Computed values

Formula, Space group, Case, Functional, Remark, Result
"Mo adatom on freestanding 1L-MoS2 (2H, biaxial strain ε = +2%)", -, -, r²SCAN+rVV10+SOC, the same atoms are lower as another defect; such values missed their lab check, ε(+1/0) − Ev 0.81 eV; Ec − ε(+1/0) 0.48 eV; ε(+1/0) vs. vacuum -5.20 eV; ε(0/−1) − Ev 1.31 eV; Ec − ε(0/−1) -0.02 eV; ε(0/-1) vs. vacuum -4.70 eV
Se vacancy filled by CH2 in a freestanding 2H-WSe2 monolayer, -, -, r²SCAN+rVV10, such values missed their lab check, ε(0/−1) − Ev 1.95 eV; Ec − ε(0/−1) -0.25 eV; ε(0/-1) vs. vacuum -3.40 eV
free-standing puckered GeSe ML with Se at one Ge site, -, -, r²SCAN+rVV10+SOC, such values missed their lab check, ε(+2/+1) − Ev -0.60 eV; Ec − ε(+2/+1) 2.17 eV; ε(+2/+1) vs. vacuum -5.57 eV
o-hafnium(IV) oxide, No. 29, Re replacing Hf (ReHf), r²SCAN with HSE06 band edges, "spin-orbit coupling matters here, and is left out; less sure for a partly filled d or f shell; the host's gap may be too narrow", ε(+3/+2) − Ev 1.54 eV; Ec − ε(+3/+2) 4.55 eV; ε(+2/+1) − Ev 1.81 eV; Ec − ε(+2/+1) 4.27 eV; ε(+1/0) − Ev 3.00 eV; Ec − ε(+1/0) 3.08 eV
Hf substituting for Se in free-standing monolayer 1T-HfSe2, -, -, HSE, the same atoms are lower as another defect; such values missed their lab check, ε(+1/0) − Ev 1.03 eV; Ec − ε(+1/0) 0.33 eV; ε(+1/0) vs. vacuum -5.10 eV; ε(0/−1) − Ev 1.38 eV; Ec − ε(0/−1) -0.02 eV; ε(0/-1) vs. vacuum -4.76 eV
single gold atom adsorbed on a suspended GaTe monolayer, -, -, HSE, the same atoms are lower as another defect; such values missed their lab check, ε(+1/0) − Ev 0.85 eV; Ec − ε(+1/0) 1.33 eV; ε(+1/0) vs. vacuum -4.88 eV; ε(0/−1) − Ev 1.92 eV; Ec − ε(0/−1) 0.25 eV; ε(0/-1) vs. vacuum -3.81 eV
rhombohedral diantimony tritelluride, No. 166, Si replacing Sb (SiSb), HSE06 + a hydrogenic model with r²SCAN's band mass, "an unsure finite-size correction; spin-orbit coupling matters here, and is left out; this method missed its lab check", ε(0/−1) − Ev 0.00 eV; Ec − ε(0/−1) 0.43 eV
wurtzite beryllium monoxide, No. 186, As replacing O (AsO), G0W0 from r²SCAN + r²SCAN relaxation energies, the host's gap may be too narrow; not converged with the cell's size; not checked against measurements, ε(0/−1) − Ev 5.61 eV
YAG (yttrium aluminium garnet), -, "Zn replacing Al (ZnAl), Wyckoff position 24d, coordinated by 4 O at an average distance of 1.77 Å", r²SCAN with HSE06 band edges + a polaron self-interaction correction, may be too deep; the host's gap may be too narrow; the carriers probably lie mostly on the host's atoms; this method missed its lab check, ε(0/−1) − Ev 1.48 eV; Ec − ε(0/−1) 4.78 eV
diamond cubic elemental silicon, No. 227, "Cd in an interstitial position (Cd_i), spin magnetic moments of 0 and 1 μB in charge states +2 and +1, respectively", HSE, one charge is never the lowest (negative U), ε(+2/+1) − Ev 0.59 eV; Ec − ε(+2/+1) 0.55 eV
sinoite (disilicon dinitride oxide), -, Pt replacing Si (PtSi), r²SCAN with HSE06 band edges, "spin-orbit coupling matters here, and is left out; less sure for a partly filled d or f shell; a charge may not be stable; the carriers may be the host's own; the host's gap may be too narrow", ε(+2/+1) − Ev 0.25 eV; Ec − ε(+2/+1) 6.37 eV
α-aluminum(III) oxide, No. 167, "Ir replacing Al (IrAl), spin magnetic moments of 1 and 0 μB in charge states -3 and -4, respectively", HSE, one charge is never the lowest (negative U); an unsure charge correction, ε(−3/−4) − Ev 6.42 eV; Ec − ε(−3/−4) 1.69 eV
ordered Ge0.25Si0.75, No. 115, "Mn replacing Ge (MnGe), ordered alloy", r²SCAN with HSE06 band edges, less sure for a partly filled d or f shell; this method missed its lab check, ε(+1/0) − Ev 0.18 eV; Ec − ε(+1/0) 0.74 eV; ε(0/−1) − Ev 0.69 eV; Ec − ε(0/−1) 0.24 eV
free-standing GaS monolayer with C at the S site, -, -, HSE, the defect holds the carrier little better than the perfect sheet does; such values missed their lab check, ε(+2/+1) − Ev -0.15 eV; Ec − ε(+2/+1) 3.39 eV; ε(+2/+1) vs. vacuum -6.93 eV; ε(−1/−2) − Ev 3.75 eV; Ec − ε(−1/−2) -0.51 eV; ε(-1/-2) vs. vacuum -3.03 eV
an adatom of Au on free-standing monolayer SnO, -, -, r²SCAN+rVV10+SOC, such values missed their lab check, ε(0/−1) − Ev 1.68 eV; Ec − ε(0/−1) 1.73 eV; ε(0/-1) vs. vacuum -4.18 eV; ε(−1/−2) − Ev 4.09 eV; Ec − ε(−1/−2) -0.68 eV; ε(-1/-2) vs. vacuum -1.77 eV
3C-gallium monophosphide, -, H replacing P (HP), r²SCAN with HSE06 band edges, a charge may not be stable, ε(0/−1) − Ev 1.51 eV; Ec − ε(0/−1) 0.75 eV; ε(−1/−2) − Ev 1.73 eV; Ec − ε(−1/−2) 0.53 eV
ZB indium monoarsenide, -, I replacing As (IAs), HSE06 + a hydrogenic model with r²SCAN's band mass, "spin-orbit coupling matters here, and is left out; this method missed its lab check", ε(+2/+1) − Ev 0.42 eV; Ec − ε(+2/+1) 0.01 eV; ε(+1/0) − Ev 0.43 eV; Ec − ε(+1/0) 0.00 eV
beta-gallium sesquioxide, -, "Ag replacing Ga (AgGa), Ga site with 6 O ligands, mean bond length 2.00 Å, net spin moment 0 μB when the charge is +2 and 1 μB when it is +1", r²SCAN, one charge would lose its carrier to a band; this method missed its lab check, ε(+2/+1) − Ev -0.14 eV; Ec − ε(+2/+1) 3.17 eV
ZrO2, P42/nmc, Ce on Zr's site, HSE, less sure for a partly filled d or f shell; the carriers may be the host's own; a charge may not be stable; the host's gap may be too narrow; not checked against measurements, ε(+2/0) − Ev 1.30 eV; Ec − ε(+2/0) 4.44 eV
O2 on Se's site in free-standing monolayer InSe, -, -, r²SCAN+rVV10+SOC, such values missed their lab check, ε(0/−2) − Ev 2.25 eV; Ec − ε(0/−2) -0.20 eV; ε(0/-2) vs. vacuum -3.99 eV
zinc-blende Ge0.5Si0.5, No. 216, Na in an interstitial position (Na_i), DD-RSH-CAM + a hydrogenic model with r²SCAN's band mass, a lower state may be missing; this method missed its lab check, ε(+1/0) − Ev 0.99 eV; Ec − ε(+1/0) 0.02 eV
YAl3N4, Cm, "C on Y's site, an ordered alloy", r²SCAN with HSE06 band edges, the host's gap may be too narrow; this method missed its lab check, ε(+1/−1) − Ev 2.90 eV; Ec − ε(+1/−1) 0.81 eV
zinc telluride, No. 216, N in an interstitial position (N_i), r²SCAN+rVV10 with HSE06 band edges, "a lower state may be missing; spin-orbit coupling matters here, and is left out; a charge may not be stable", ε(−1/−3) − Ev 2.06 eV; Ec − ε(−1/−3) 0.26 eV
carbon, No. 227, "vacancy–H complex (v_C–H_i), global-minimum configuration found for each charge state", HSE, -, ε(0/−1) − Ev 2.35 eV; ∂(ε(0/-1) − E_VBM)/∂P -2 meV/GPa; ∂(E_CBM − ε(0/-1))/∂P 8 meV/GPa